Computed values

[Cu(C7H6N2)(OH)(H2O)4]⁺ in aqueous solution, octahedral, doublet, ligand bound by 1 ring N, protonated at ring N; ligand, in any protonation state: benzimidazole by B3LYP-D4/C-PCM with no outer waters => length of the bond between Cu and the ring N of the ligand 1.984 Å, length of the Cu–O(H) bond 1.893 Å, min. Cu–water bond length 2.231 Å, Cu–H2O bond length (max) 2.326 Å
[Cu(C6H4NO2)(H2O)] in water, distorted T-shaped, singlet, ligand bound by 1 carboxyl O and 1 ring N; ligand, in any protonation state: picolinate by B3LYP-D4/C-PCM with no outer waters (remark: a structure keeps a stray imaginary mode) => length of the bond between Cu and the ring N of the ligand 1.947 Å, Cu–O(carboxyl) bond length 2.222 Å, bond length R(Cu–OH₂) 1.959 Å